| Formula | Space group | System | Theory | Maximum long-time d-shell magnetic moment in the paramagnetic phase [Bohr magnetons] | Largest instantaneous d-shell moment m_inst [Bohr magnetons] |
|---|---|---|---|---|---|
| molybdenum iron boride (Mo2FeB2) | P4/mbm, no. 127 | +0.8% biaxial strain in the (110) plane | PBEsol+DMFT | 1.628 | 2.216 |